Calculated properties

Compound	Space group	Theory	Remark	Result
Ca5Mg4Ga	P4/mmm, No. 123	r2SCAN meta-GGA	-	volume per atom 29.7 Å3/atom
Ba2Mn5Ge4	C2/m, No. 12	r2SCAN meta-GGA	-	EFG tensor eigenvalue Vzz for Ba -6.60 ×10²¹ V/m²; quadrupole asymmetry parameter for barium 0.50; Ba quadrupolar coupling constant CQ (absolute value) 37.7 MHz; position of the highest-frequency peak in the barium NQR spectrum 19.6 MHz
Pb2GeF8	C2/m, No. 12	r2SCAN meta-GGA	elastically unstable	crystal density 6.19 g cm⁻³
CrPd2Au	P4/mmm, No. 123	r2SCAN meta-GGA	-	net magnetization 0.00 μB/atom
MgZrTa	Cmme, No. 67	r2SCAN meta-GGA	-	ΔHf 0.06 eV atom⁻¹
Rb2MnSnO4	I-4	HSE06 hybrid DFT	-	computed band gap 2.29 eV
Eu2ScNbO7	Imma, No. 74	r2SCAN meta-GGA	-	europium 5d occupation number per atom 1.1; Eu 5d-band center vs. VBM (occupied states) -3.23 eV; europium 4f occupation number per atom 6.2; Eu 4f-band center vs. VBM (occupied states) -1.17 eV; scandium 3d occupation number per atom 1.2; Sc 3d-band center vs. VBM (occupied states) -2.83 eV
Fe2PdPt	Cmmm, No. 65	r2SCAN meta-GGA	-	real part of the dielectric function at 633 nm -4.0; absorptive part ε2 of the complex permittivity for 633 nm light 27
Sr10Mg5W3Mo2O30	I4/m	r2SCAN shifted to the HSE06 gap	-	absorption threshold for vertical transitions at α = 1 μm⁻¹ 3.94 eV; computed optical absorption onset relative to Eg 0.29 eV; absorption threshold for vertical transitions at α = 10 μm⁻¹ 4.31 eV; direct optical absorption coefficient α at λ = 589 nm 0.00 per μm; ideal solar cell efficiency for a 0.5 μm thick absorber with direct absorption only 0.1 %
LaMgCu2Si2	P-3m1, No. 164	r2SCAN meta-GGA	-	EFG tensor eigenvalue Vzz for La -0.29 ×10²¹ V/m²; quadrupole asymmetry parameter for lanthanum 0.00; La quadrupolar coupling constant CQ (absolute value) 1.44 MHz; position of the highest-frequency peak in the lanthanum NQR spectrum 0.309 MHz; EFG tensor eigenvalue Vzz for Mg 0.08 ×10²¹ V/m²; quadrupole asymmetry parameter for magnesium 0.00
Ca2MnP2	Ibam, No. 72	r2SCAN meta-GGA	-	EFG tensor eigenvalue Vzz for Ca -1.38 ×10²¹ V/m²; quadrupole asymmetry parameter for calcium 0.44; Ca quadrupolar coupling constant CQ (absolute value) 1.36 MHz; position of the highest-frequency peak in the calcium NQR spectrum 0.287 MHz; EFG tensor eigenvalue Vzz for Mn 1.87 ×10²¹ V/m²; quadrupole asymmetry parameter for manganese 0.71
AgPd(BF4)2	C2/m	r2SCAN meta-GGA	-	crystal density 3.78 g cm⁻³
Co5Al3	Cmmm, No. 65	r2SCAN meta-GGA	-	(ρλ)_max (worst transport axis) 18.3 ×10⁻¹⁶ Ω m²; transport spin polarization Pt 99 %
CaYAu6	C2/m	r2SCAN meta-GGA	-	intensity reflection coefficient at 450 nm 45 %; intensity reflection coefficient at 550 nm 62 %; intensity reflection coefficient at 633 nm 76 %; intensity reflection coefficient at 650 nm 78 %
WNi9Ga2	P4/mmm, No. 123	r2SCAN meta-GGA	-	distance between the nearest nickel and gallium atoms 2.47 Å; dNN(Ni–Ni) 2.50 Å; distance between the nearest tungsten and nickel atoms 2.50 Å
BaSr2FeO5	Immm, No. 71	HSE06 hybrid DFT	-	computed band gap 0.00 eV